compound  case  functional  remark  result
formation of SiH(CH₂)(CH₃)₂ and OH from SiH(CH₃)₃ and a free O atom via gas-phase abstraction  -  ωB97M-V//ωB97X-D3(BJ)  this method missed its lab check on activation energies  activation enthalpy at 298 K (from separated reactants, triplet path) 16.5 kJ/mol
gas-phase reaction Si(NEt2)4 + NH3 → Si(NH2)(NEt2)3 + HNEt2  -  PBE0-D3(BJ)  not checked against measurements; the barrier from the reactants' complex may be much higher  activation enthalpy at 298 K (one step, from separated reactants) 171.4 kJ/mol; activation entropy at 298 K and 1 bar (one step, from separated reactants) -167 J/(mol K)
gas-phase reaction V(OEt)4 + H2O → V(OH)(OEt)3 + EtOH  -  PBE0-D3(BJ)  not checked against measurements; the saddle lies below the separated products; the barrier from the reactants' complex may be much higher  activation enthalpy at 298 K (one step, from separated reactants) 13.5 kJ/mol; activation entropy at 298 K and 1 bar (one step, from separated reactants) -175 J/(mol K)
the gas-phase reaction Sc(Me-amd)Cp2 → Sc(CH3NC(CH2)NCH3)Cp + CpH  Me-amd: N,N'-dimethylacetamidinate  r2SCAN-D4//PBE0-D3(BJ)  the same calculation in ωB97M-V missed its lab check on main-group barriers; the saddle lies below the separated products  activation enthalpy at 298 K (one step) 201.7 kJ/mol